Within DFT (PBE), In2GaAl3P6 (space group No. 8) is found to have an empirical Vickers hardness estimate of 6.254 GPa, a polycrystalline P-wave velocity of 6.080 km s⁻¹, a transverse acoustic velocity vT in polycrystalline form of 3.454 km s⁻¹ and a Debye temperature from elastic wave velocities of 404.5 K.
Al6As2PSb3 (space group No. 25) was studied in DFT (PBEsol), where its empirical Vickers hardness estimate equals 5.143 GPa, its polycrystalline P-wave velocity equals 5.309 km s⁻¹, its transverse acoustic velocity vT in polycrystalline form equals 2.975 km s⁻¹ and its Debye temperature from elastic wave velocities equals 335.1 K.
Sn3SiC4 (space group No. 215) was studied in DFT-LDA, where its empirical Vickers hardness estimate equals 18.05 GPa, its polycrystalline P-wave velocity equals 7.048 km s⁻¹, its transverse acoustic velocity vT in polycrystalline form equals 4.284 km s⁻¹ and its Debye temperature from elastic wave velocities equals 587.8 K.
InGa2Al3P6 (space group No. 157) was studied in DFT (PBE), where its empirical Vickers hardness estimate equals 6.675 GPa, its polycrystalline P-wave velocity equals 6.381 km s⁻¹, its transverse acoustic velocity vT in polycrystalline form equals 3.645 km s⁻¹ and its Debye temperature from elastic wave velocities equals 432.5 K.